DFT results

MACE-MPA-0 (machine-learned potential) predicts that RhCo6Pt intermetallic (P-6m2) has a c44 of 82.60 GPa, a Poisson's ratio from the Hill-averaged bulk and shear moduli of 0.307, a speed of sound (longitudinal, polycrystalline) of 5.531 km s⁻¹, a polycrystalline transverse sound velocity of 2.920 km s⁻¹ and a Debye temperature (elastic) of 424.1 K.
MACE-MPA-0 (machine-learned potential) predicts that hafnium niobium indium carbide (HfNbInC) (P-3m1) has a c44 of 85.72 GPa, a Poisson's ratio from the Hill-averaged bulk and shear moduli of 0.259, a speed of sound (longitudinal, polycrystalline) of 5.270 km s⁻¹, a polycrystalline transverse sound velocity of 3.004 km s⁻¹ and a Debye temperature (elastic) of 386.5 K.
MACE-MPA-0 (machine-learned potential) gives Mn4Fe4Ni intermetallic (I4/mmm) a c44 of 129.6 GPa and a Poisson's ratio from the Hill-averaged bulk and shear moduli of 0.228.
SevenNet-0 (machine-learned potential) predicts that In2Sc6CN (P4/mmm) has a c44 of 31.99 GPa, a Poisson's ratio from the Hill-averaged bulk and shear moduli of 0.308, a speed of sound (longitudinal, polycrystalline) of 5.721 km s⁻¹, a polycrystalline transverse sound velocity of 3.013 km s⁻¹ and a Debye temperature (elastic) of 379.6 K.
PBEsol gives L12 PdCu3 (Pm-3m) a c44 of 88.24 GPa, a Poisson's ratio from the Hill-averaged bulk and shear moduli of 0.354, a speed of sound (longitudinal, polycrystalline) of 5.024 km s⁻¹, a polycrystalline transverse sound velocity of 2.386 km s⁻¹ and a Debye temperature (elastic) of 347.2 K. As measured, PdCu3 (disordered fcc (A1), Fm-3m) has a Debye temperature of 323 K (calorimetric).
SevenNet-0 (machine-learned potential) predicts that cesium nickel oxide (Cs3NiO2) (P4_2/mnm) has a c44 of 9.12 GPa, a Poisson's ratio from the Hill-averaged bulk and shear moduli of 0.267, a speed of sound (longitudinal, polycrystalline) of 2.588 km s⁻¹, a polycrystalline transverse sound velocity of 1.459 km s⁻¹ and a Debye temperature (elastic) of 156.1 K.
MACE-MPA-0 (machine-learned potential) gives Ru4CuAl3 (P4/mmm) a c44 of 121.9 GPa, a Γ-point frequency of the computational cell's topmost phonon branch of 307.1 1/cm, a Poisson's ratio from the Hill-averaged bulk and shear moduli of 0.271, a speed of sound (longitudinal, polycrystalline) of 6.355 km s⁻¹, a polycrystalline transverse sound velocity of 3.560 km s⁻¹ and a Debye temperature (elastic) of 496.0 K.
MACE-MPA-0 (machine-learned potential) gives platinum iridium germanide (PtIr2Ge4) (R-3m) a c44 of 51.97 GPa, a Poisson's ratio from the Hill-averaged bulk and shear moduli of 0.384, a speed of sound (longitudinal, polycrystalline) of 4.115 km s⁻¹, a polycrystalline transverse sound velocity of 1.784 km s⁻¹ and a Debye temperature (elastic) of 232.2 K.